strontium metatantalate (Pnma, orthorhombic)
functional: r2SCAN (on a learned potential's structures, which DFT didn't relax again where its forces were small, with any size correction from that potential's own relaxations)
remark: here with no correction for the supercell's size
activation energy for oxygen migration by the vacancy mechanism along the most favourable path: 1.13 eV

Ba3AlO5 (Pnma), (011) surface
functional: DFT (r2SCAN)
IP: 3.83 eV

KLiMgSe2 (I-4m2), neutral Se vacancy, Se-rich
functional: hybrid DFT (HSE06)
formation enthalpy: 4.14 eV

TaNi6Al (P63/mmc), interstitial Br
functional: DFT (r2SCAN)
change in cell volume induced by one extra bromine atom: 26.8 Å³
difference in total cell magnetic moment (with minus without one interstitial Br atom): 0.00 μB

indium monosulfide (P63/mmc, hexagonal)
functional: hybrid DFT (HSE06)
theoretical smallest direct band-gap energy Eg,dir: 1.60 eV
experiment: InS (β, orthorhombic): smallest direct gap = 2.58 eV

AuGeTe(10-11) slab (P-3m1, trigonal)
functional: r2SCAN+D4
remark: perhaps lowered by a distortion
E_surf: 0.12 J/m2

Pd5Ag2Bi(101) slab (I4/mmm, tetragonal)
functional: DFT (r2SCAN)
workfunction: 4.41 eV

Pb3Bi2Se6 (R-3m, rhombohedral)
functional: vdW-DF-cx
formation energy: -0.47 eV/atom

In3CrF6 (Pmn21)
functional: r2SCAN+U
crystallographic density Dx: 4.63 g/cm3
decomposition energy (negative if stable): 21 meV per atom

Zr8C4O (P-4m2, tetragonal), B at an interstitial site (B_i)
functional: DFT (r2SCAN)
binding energy for single-B insertion: 1.58 eV
change in cell volume induced by one extra boron atom: 4.0 Å³
difference in total cell magnetic moment (with minus without one interstitial B atom): 0.00 μB

SrLaPd (Cmcm, orthorhombic)
functional: r2SCAN+rVV10
formation energy: -0.51 eV/atom

BaSr15O16 (Im-3m, cubic)
functional: hybrid DFT (HSE06)
theoretical Eg: 4.55 eV

LiCuTe (P4/nmm, tetragonal), neutral Cu-site vacancy (V_Cu), Cu-rich
functional: r2SCAN+rVV10
formation enthalpy: -0.49 eV

CdZnSb2 (P212121)
functional: DFT (r2SCAN)
formation energy: -0.07 eV/atom

Hf4Al2CN (P-3m1, trigonal)
functional: DFT (r2SCAN)
theoretical Eg: 0.00 eV

MoSi2-type HfPd2
functional: DFT (r2SCAN)
bulk modulus B0: 172 GPa